[hybrid DFT (HSE06)] hafnia (Pca21), W_Hf, net spin 1 μB at charge -3 and 0 μB at charge -4 (remark: such values missed their lab check): relaxation energy in charge state -3, from the equilibrium geometry of charge state -4 = 1.19 eV, Huang–Rhys factor for lattice relaxation after the charge-state change -4 → -3, evaluated in charge state -3 = 56, effective phonon energy ħΩ in charge state -3, along the -3/-4 configuration coordinate = 17 meV, relaxation energy in charge state -4, from the equilibrium geometry of charge state -3 = 0.98 eV, Huang–Rhys factor for lattice relaxation after the charge-state change -3 → -4, evaluated in charge state -4 = 48, effective phonon energy ħΩ in charge state -4, along the -3/-4 configuration coordinate = 16 meV
[HSE06//r2SCAN+rVV10] GaN(10-10):F,H (one F per top Ga, one H per top N) with 2.0 N nm⁻² each swapped for 3 F, reaction N(surface) + 3/2 F2(g) → 3 F(surface) + 1/2 N2(g), 0.99 nm² cell (remark: not checked against measurements; a rebuilt layer, which a real surface needn't reach): avg. reaction energy, zero to current coverage = -8.60 eV
[DFT (PBEsol)] lone Al adatom on stepped Hf(0001) at the B step (triangular microfacet) (remark: the same calculation in r2SCAN+rVV10 missed its lab check on barriers): upper-terrace diffusion barrier (hopping) = 0.278 eV, migration barrier along the step bottom, by hopping = 0.378 eV, energy barrier for an adatom at the upper step edge to hop down to the lower terrace = 1.009 eV, Ehrlich–Schwöbel barrier via hopping (saddle-point energy at the step minus that on the terrace) = 0.796 eV, descent saddle-point energy for the exchange mechanism, relative to the upper-edge adsorption site = 0.157 eV, Ehrlich–Schwoebel barrier for exchange (step-descent saddle energy minus terrace saddle energy) = -0.055 eV
[PBEsol on HSE06 geometries] 4H-silicon carbide (P63mc), Re_Si, 4H polytype, charge +1, spin 1, on the quasi-cubic site of Si, about C3v symmetry, nucleus: Si with 4 C at 1.88 to 1.90 Å, 3.16 Å from the atom with the most spin, mean of 9 alike (remark: the isotropic part lacks core polarization): Si-29 contact hyperfine constant = -26.7 MHz, A_dip(²⁹Si) (A∥ = A_iso + 2A_dip) = -2.24 MHz
[harmonic transition-state theory on optB88-vdW//rev-vdW-DF2] the reaction Mo(N(CH3)2)4* → Mo(N(CH3)2)3* + N(CH3)2* on Mo(321) precovered with 10.8 O per nm², 1.67 nm² cell (remark: the same calculation in rev-vdW-DF2 missed its lab check on clean surfaces' barriers; the layer rearranges into a higher form than its reference, and a lower one may exist; the barrier may be far too high, as the path may not begin at the reactant's lowest pose; may be too fast, as any rise to the separated fragments isn't counted): log₁₀ of the forward rate constant k_f (s⁻¹) at 200 °C = 6.5, log₁₀ of the forward rate constant k_f (s⁻¹) at 300 °C = 7.6, log₁₀ of the forward rate constant k_f (s⁻¹) at 400 °C = 8.4
[r2SCAN+rVV10] single Ni adatom on a freestanding 1T-SnSe2 monolayer (remark: at one charge the adatom has sunk in, nearly as a split interstitial; such values missed their lab check): (+2/+1) double donor level above the valence band = -0.57 eV, (+2/+1) double donor level below the conduction band = 1.67 eV, (+2/+1) charge transition level relative to the vacuum level = -6.91 eV
[r2SCAN+rVV10] pristine GaAs(110), band of the symmetric C-H stretch of CH3 bonded to N (2 modes per cell) at the reacting site after the step SiMe3(NMe2) → SiMe3* + NMe2*, 1.4 nm² cell (remark: the product may have lower forms): intensity-weighted average harmonic wavenumber = 2917 cm⁻¹, Morse-estimated fundamental ν_01 = 2786 cm⁻¹, harmonic vibrational frequency upon H-to-D isotopic substitution = 2096 cm⁻¹
[ωB97M-V//ωB97X-D3(BJ)] reactant complex of the gas-phase protolysis Co(tmeda)Cl2 + CH3CH(CH3)OH → Co(CH3CH(CH3)O)(tmeda)Cl + HCl, quartet; tmeda: tetramethylethylenediamine (remark: not checked against measurements): enthalpy change from the free reactants at 298 K = -56.1 kJ/mol
[DFT (PBEsol)] single Al adatom on α-cristobalite SiO2(101) with 2.4 OSiMe3 and 2.4 OH per nm², unreacted with the surface (remark: the same calculation in r2SCAN+rVV10 missed its lab check; may include a change of the surface itself; an atom lies within the surface): E_b = E_slab + E_atom − E_slab+atom = 0.76 eV
[rev-vdW-DF2] HCN adsorbed on Al/Ru-terminated RuAl(110) (remark: this method missed its lab check): binding energy to the surface (negative if bound) = -2.29 eV, formation energy referenced to gas-phase CH4, NH3 and H2 = 0.92 eV
[DFT (r2SCAN)] amorphous In-Ga-Zn oxide (In:Ga:Zn = 2:1:1), Ga atom (bonded to 4 O; 3.84 Å from the defect) at an O vacancy (charge +2; the missing O was bonded to 1 In, 2 Ga and 1 Zn; nearest metals In at 1.9 Å, Ga at 2.2 Å, Zn at 2.2 Å, Ga at 2.3 Å and Zn at 2.9 Å) (remark: such values missed their lab check; a learned potential made the glass): ⁷¹Ga NMR quadrupolar coupling parameter C_Q = 22.6 MHz, EFG tensor asymmetry = 0.80
[harmonic transition-state theory on r2SCAN+rVV10//rev-vdW-DF2] reaction Co(CH3CH(CH3)NCHCNCH(CH3)CH3)(iPr-dad)* → Co(iPr-dad)* + CH3CH(CH3)NCHCNCH(CH3)CH3* on Co/Si-terminated CoSi2(110), iPr-dad: 1,4-diisopropyl-1,4-diazabutadiene (remark: the same calculation in rev-vdW-DF2 missed its lab check on barriers): log₁₀ of the forward rate constant k_f (s⁻¹) at 200 °C = 7.2, log₁₀ of the forward rate constant k_f (s⁻¹) at 300 °C = 8.1, log₁₀ of the forward rate constant k_f (s⁻¹) at 400 °C = 8.8, log10 of the reverse rate constant in s⁻¹ at 300 °C, per site at unit coverages = -12.8